Calculated properties

compound & space group & system & theory & remark & lowest optical phonon frequency at Γ (imaginary shown as negative) [cm-1] \\
\hline
AlTaO4 & Cmmm, no. 65 & under +3.6% shear between [100] and [001] & PET-OMAD-S (machine-learned potential) & - & 107.0 \\
WMoS3Te & P3m1, no. 156 & - & PBE+D3(BJ) & - & 30.69 \\
AlGa3As4 & P-43m & on the lattice of AlIn3As4 & DFT-PBEsol & doubtful & 80.87 \\
rocksalt HfN & - & -1.5% equibiaxial strain in (001) & PET-OMat-S (machine-learned potential) & - & 458.7 \\